Simulation summary

formula  system  method  remark  mean F-Si ICOHP (added F bonded to 1 Si) [eV]  mean F-Si bond order ICOBI (added F bonded to 1 Si)
silicon (111) surface, initially bare with a (2×2) adatom and rest-atom structure, with 10.4 × 10¹⁴ F atoms/cm² adsorbed  1.53 nm² cell  r2SCAN+rVV10  a rebuilt layer, which a real surface needn't reach; from a provisional projection  -8.36  0.68